Simulation summary

B4 magnesium oxide, neutral native O interstitial (O_i), Mg-rich case, periodic cell with 36 atoms by PW91 (remark: doubtful: it includes the strain energy of another functional's geometry) -> ΔE_f 6.80 eV
Cu2CaO3 in Pmmn, neutral vacant Cu site (Va_Cu), 24-atom supercell, referenced to the pure elements by DFT-LDA (remark: doubtful: it includes the strain energy of another functional's geometry) -> ΔE_f 1.22 eV
wurtzite cadmium telluride, neutral H in an interstitial position (H_i), Te-rich case, periodic cell with 36 atoms by PBE+D3(BJ) (remark: doubtful: it includes the strain energy of another functional's geometry) -> ΔE_f 1.84 eV
Ga3AsSb2 in P3m1, neutral Ga-on-As antisite, 24-atom cell, from the pure elements by PET-OMAD-S (machine-learned potential) -> ΔE_f 1.44 eV
L12 Cu3Au, neutral Au antisite on the Cu site (Au_Cu), Cu-rich case, periodic cell with 32 atoms by GGA-PBEsol -> ΔE_f 0.36 eV
Ba2SbI in P3m1, neutral vacant I site (Va_I), 36-atom supercell, referenced to the pure elements by GGA-PBEsol -> ΔE_f 3.65 eV
SnSi5C6 in P3m1, neutral vacant Si site (Va_Si) (site 1 of 5), 48-atom supercell, referenced to the pure elements by GGA-PBEsol -> ΔE_f 6.95 eV
Li2CuO2 in Immm, neutral O vacancy, 25-atom cell, from the pure elements by GGA-PBEsol -> ΔE_f 2.50 eV